DFT results

[PBEsol] ordered Ga0.2Al0.8Sb(11-20) (space group R3m), 6.5 Å thick: specific surface energy = 0.64 J m-2
[PBE] ordered Mg0.5Cd0.25Hg0.25Te (space group Cm): lowest optical phonon frequency at Γ (imaginary shown as negative) = 24.53 cm⁻¹
[PBEsol] FeSb2(001) (space group Pnnm), 6.2 Å thick (remark: doubtful): specific surface energy = 1.29 J m-2
[LDA] CoNi2Si6 (space group P-3m1), Au at the Co position, substituted fraction x = 1/4: electronic DOS in a window of about ±0.4 eV centered on the Fermi energy = 0.274 states/eV per atom
[PET-OMat-S (machine-learned potential)] chalcopyrite NaPN2(110), 7.0 Å thick: specific surface energy = 1.36 J m-2
[PBEsol] TiAl2 (space group Cmmm), (010) surface, 12.1 Å film: work function φ = 4.32 eV
[WC] VNb2TaO8 (space group Cmm2), neutral O vacancy (site 2 of 4), cell size N_atoms = 24: electronic DOS in a window of about ±0.4 eV centered on the Fermi energy = 0.529 states/eV per atom, spin polarization P close to the Fermi level = 18.36 %, net magnetic moment of the simulation cell (spin only) = 5.077 μB, largest local magnetic moment (spin contribution) = 2.248 μB
[PW91] Ba3SrTaNbO9 (space group P3m1): volume per atom = 16.0 A^3/atom
[MACE-MPA-0 (machine-learned potential)] ordered Ta0.5Nb0.5C (space group R-3m), Sc at the Nb position, substituted fraction x = 1/7: energy of substitution = -1.08 eV
[r²SCAN] ZnSnAsP(010) (space group Cc), 4.1 Å thick: EA = 4.21 eV
[r²SCAN] Zr3SiO8 (space group P-43m): a = 5.034 Å
[r2SCAN+rVV10] HfSnS2Se2 (space group P3m1), N at the S position (next to 3 Hf), substituted fraction x = 1/8 (remark: doubtful: it includes the strain energy of another functional's geometry): energy of substitution = 1.76 eV
[SevenNet-l3i5 (machine-learned potential)] ordered K0.5Na0.5ZnF3 (space group Fm-3m): formation energy from the elements = -2.54 eV/atom
[MACE-MPA-0 (machine-learned potential)] NiAs-type SnCu(10-10), 14.2 Å thick: specific surface energy = 0.63 J m-2
[PBEsol] Rh3CoNi2 (space group R32): volume per atom = 12.3 A^3/atom
[LDA] ScNbCo2Sb2 (space group R3m), (11-20) surface, 6.3 Å film: work function φ = 4.37 eV